Q: What does r²SCAN+rVV10 give for cubic LaPdSb (space group F-43m)?
A: The bulk modulus B is 86 GPa.

Q: What does r²SCAN give for tetragonal Hf3Ru2Cu (space group P4/mmm)?
A: The bulk modulus B is 180 GPa.

Task: estimate the r²SCAN result for orthorhombic Y6Mg5Sn (space group Cmmm).
Answer: bulk modulus B 48 GPa

Task: estimate the r²SCAN result for orthorhombic Cu2InS3 (space group Fdd2).
Answer: bulk modulus B 78 GPa

Q: What does r²SCAN give for hexagonal ZrV6Sn6 (space group P6/mmm)?
A: The bulk modulus B is 111 GPa.

Task: estimate the r²SCAN+rVV10 result for rhombohedral Bi6SnTe10 (space group R-3m).
Answer: bulk modulus B 31 GPa

Q: What does r²SCAN+U give for triclinic Mg2MnVO6 (space group P1)?
A: The bulk modulus B is 153 GPa.

Task: estimate the r²SCAN result for triclinic LiC2HO4·H2O (space group P1).
Answer: bulk modulus B 34 GPa